Calculated properties

When the (11-20) O3-NaTiS2 surface [R-3m] (13.9 Å film) is calculated with PBEsol, the E_vac − EF is 3.64 eV.

When the (001) surface of Ta4SiSe8 [F-43m] (5.2 Å film) is calculated with r²SCAN+SOC, the E_vac − EF is 4.60 eV.

We ran HSE06 on the (110) CaSc4Ni5 surface [P4/mmm] (9.0 Å film) and found that its E_vac − EF is 3.29 eV.

We ran SOGGA on a (110) film of AgCu3 (about 8 Å thick ({100} on the underlying cubic axes), with Pt for the outermost Ag) and found that its E_vac − EF is 4.91 eV.

We ran PBEsol on the (100) surface of CaMnAsH [P4/nmm] (7.6 Å film) and found that its E_vac − EF is 3.29 eV.

We ran BEEF-vdW on the (100) CaRh2Al2 surface [P4/mbm] (3.7 Å film) and found that its E_vac − EF is 4.43 eV.

When the (110) MgHfNiZn surface [F-43m] (11.1 Å film) is calculated with SCAN+rVV10, the E_vac − EF is 4.19 eV.

We ran r2SCAN on Cl substituting for S (site 1 of 3) in a sheet of InAlS3 (1 in 24) (remark: doubtful) and found that its E_vac − EF is 4.41 eV.

When a (001) film of ScZrBi (about 8 Å thick (on the ordered crystal's own axes), with Lu for the outermost Sc) is calculated with PBEsol, the E_vac − EF is 2.84 eV.

When the (10-10) Cu2Si surface [P-62m] (21.9 Å film) is calculated with HISS, the E_vac − EF is 4.76 eV.

We ran PBEsol on the (11-20) AuAg4In surface [P3m1] (8.9 Å film) and found that its E_vac − EF is 4.28 eV.

We ran LDA on the (110) NiCu2Zn3 surface [P4/mmm] (7.5 Å film) and found that its E_vac − EF is 4.22 eV.

When the (100) Pt4In surface [I4/m] (9.4 Å film) is calculated with r²SCAN+SOC, the E_vac − EF is 5.02 eV.

When the (10-11) Pt2NiIn4 surface [R-3m] (3.6 Å film) is calculated with PBEsol, the E_vac − EF is 4.14 eV.

When the (100) surface of TiSiC2 [P-4m2] (4.8 Å film) is calculated with MS-PBEl, the E_vac − EF is 4.24 eV.

We ran TM on the (11-20) surface of SrCuBi [P-6m2] (18.2 Å film) and found that its E_vac − EF is 3.40 eV.

We ran LDA on the (100) Rh2InP surface [Pmmn] (5.3 Å film) and found that its E_vac − EF is 4.80 eV.

We ran r²SCAN+SOC on the (100) surface of TaIr [Pmma] (20.6 Å film) and found that its E_vac − EF is 4.43 eV.

We ran r²SCAN+rVV10 on the (001) Zr4Al surface [I4/m] (4.2 Å film) and found that its E_vac − EF is 3.38 eV.

When the (101) surface of YB2C2 [I4/mcm] (10.6 Å film) is calculated with r2SCAN, the E_vac − EF is 3.08 eV.

We ran EV93 on the (100) surface of LaNiGeN [P4/nmm] (3.8 Å film) and found that its E_vac − EF is 2.53 eV.

When the (100) HfIr2In surface [I4/mmm] (4.3 Å film) is calculated with r²SCAN+D3(BJ)+SOC, the E_vac − EF is 4.32 eV.

When a (010) slab of Fe2Zr3Si4 (about 8 Å thick (on the ordered crystal's own axes), with Co for the outermost Fe) is calculated with HSE06 (remark: doubtful), the E_vac − EF is 4.30 eV.

We ran r2SCAN on the (100) Mg2LaInSi surface [I4mm] (8.8 Å film) and found that its E_vac − EF is 3.62 eV.